r2SCAN, harmonic run on pyrochlore Zr2La2O7, element: La finished: single-axis r.m.s. atomic displacement √⟨u²⟩ of La at T = 298 K (r2SCAN meta-GGA) = 0.081 Å